## Nb4N3 (space group I4/mmm, No. 139), vacancy-assisted manganese migration, occupying the Nb lattice site, associated with a missing Nb atom
r2SCAN results
Bader charge of Mn (at the transition state): 0.83 e
magnetic moment of Mn (at the transition state): 3.39 μB
relaxation volume (at the transition state): -5.0 Å³
shortest Mn-N distance (at the transition state): 2.05 Å